Simulation summary

Formula; Space group; Method; Bulk modulus [GPa]
tetragonal K₂NaNbO₄; I4̄, No. 82; DFT (PBEsol); 32